Computed values

rhombohedral manganese(II) oxide [No. 166], transition: Néel / r2SCAN+U fit to orders / θ_CW (fit to energies of magnetic configurations) -513 K / magnon bandwidth from energy mapping 35 meV / magnon velocity from energy mapping 13.1 km s⁻¹ [measured: MnO (fcc, Fm-3m): Curie-Weiss temperature -610 K]
BiAuTe2 [P3m1] / HSE06 hybrid DFT / theoretical electronic band gap 0.4 eV
Sr2Au3Cd14 [R-3m] / r2SCAN meta-GGA / V/N 22 Å^3/atom
tetragonal Pt-Tl compound PtTl2 [No. 140] / DFT (PBE) / formation energy from the elements -0.1 eV/atom
monoclinic Gd3N2Br3 [No. 11] / r2SCAN+rVV10 / formation energy from the elements -2.0 eV/atom
KCuF3 [Pm-3m] / r2SCAN meta-GGA / volumetric mass density 4.12 g/cc / energy above the convex hull of competing phases 21 meV per atom / cohesive energy E_c 3.85 eV/atom / density of states at the Fermi level 0.19 per eV per atom
cubic Ba4Al3B3O13 [No. 218] / r2SCAN meta-GGA / volumetric mass density 4.19 g/cc / cohesive energy E_c 6.26 eV/atom
orthorhombic copper(I) sulfate [No. 70] / r2SCAN+rVV10 / elastic shear modulus 24 GPa / Young's modulus 66 GPa
tetragonal nickel palladium sulfide (Ni3PdS4) [No. 84], compare: mixture / DFT-LDA / DFT-LDA atomic volume 14.25 Å^3/atom / E_form calculated within the LDA -0.397 eV/atom
tetragonal Li-Sn compound Li8Sn [No. 139] / r2SCAN meta-GGA / formation energy from the elements -0.2 eV/atom
orthorhombic NaGaBr2Cl2 [No. 42] / DD-r2SCANH with spin-orbit coupling / E_g^dir − E_g (DD-r2SCANH) 0.20 eV
tetragonal potassium perchlorate [No. 92] / r2SCAN meta-GGA / volumetric mass density 2.61 g/cc / energy above the convex hull of competing phases 41 meV per atom / cohesive energy E_c 2.98 eV/atom [measured: KClO4 (rhombic, Pnma): density 2.52 g/cm³ (283 K)]
monoclinic KBS3 [No. 14] / r2SCAN meta-GGA / theoretical minimum direct energy gap 2.73 eV
orthorhombic zirconia [No. 29] / r2SCAN meta-GGA / static dielectric constant 26 [measured: ZrO2 (phase not stated): static permittivity 24]
FeAsO3 [R-3] / r2SCAN+rVV10 / formation energy from the elements -1.5 eV/atom
monoclinic cesium scandium titanium oxide (CsScTiO4) [No. 11] / r2SCAN+rVV10 / volumetric mass density 4.19 g/cc / energy above the convex hull of competing phases 44 meV per atom / cohesive energy E_c 6.30 eV/atom
triclinic tetraphosphorus pentasulfide [No. 1] / r2SCAN+D4 / volumetric mass density 1.97 g/cc / energy above the convex hull of competing phases 32 meV per atom [measured: P4S5 (α, P21): density 2.17 g/cm³]
elpasolite Cs2NaLuBr6 [No. 225] / G0W0 from r2SCAN (with r2SCAN's spin-orbit coupling added) / theoretical smallest direct gap from G0W0 with spin-orbit coupling 7.12 eV / smallest vertical gap minus band gap by single-shot GW including spin-orbit effects 0.00 eV
VW2AlB4 [Pmmm], no spin / r2SCAN meta-GGA / elastic shear modulus 181 GPa / Young's modulus 447 GPa
hexagonal cesium niobium rhenium selenide (Cs2Nb3Re3Se6) [No. 174] / r2SCAN+rVV10 / volumetric mass density 7.27 g/cc / cohesive energy E_c 5.28 eV/atom
trigonal lithium manganese ruthenium chloride (LiMnRuCl6) [No. 149] / r2SCAN+U+rVV10 / magnetization M 0.0 Bohr magnetons per atom
Ca2TeI2 [P-3m1] / r2SCAN+rVV10 / theoretical electronic band gap 2.9 eV
rhombohedral calcium zirconium nitride (CaZr2N2) [No. 166] / r2SCAN meta-GGA / volumetric mass density 5.29 g/cc / cohesive energy E_c 5.97 eV/atom / density of states at the Fermi level 0.448 per eV per atom
Ba2ZnWO6 [R-3m], (01-12) surface / PET-MAD, on a structure that it relaxed and DFT didn't / H adsorption energy from a machine-learned potential (structure relaxed with the same potential) -0.74 eV
KSrAs [P63/mmc] / optB86b-vdW / volumetric mass density 3.81 g/cc / energy above the convex hull of competing phases 18 meV per atom
LuCr(BO3)2 [R-3] / DFT (PBE) / V/N 10 Å^3/atom
EuIr3B2 [P6/mmm] / r2SCAN meta-GGA / magnetization M 1.1 Bohr magnetons per atom
monoclinic potassium silver iron iodide (K2AgFeI6) [No. 14] / r2SCAN+rVV10 / magnetization M 0.0 Bohr magnetons per atom
tetragonal Ba4PdH2F6 [No. 139] / r2SCAN meta-GGA / V/N 19 Å^3/atom
tetragonal neptunium tin oxide (Np2SnO2) [No. 139] / DFT (PBE) / V/N 19 Å^3/atom
Cs2CuF4 [Cmce] / HSE06 hybrid DFT / theoretical electronic band gap 5.0 eV
La2FeReN5 [P4/mcc] / r2SCAN meta-GGA / elastic shear modulus 99 GPa / Young's modulus 259 GPa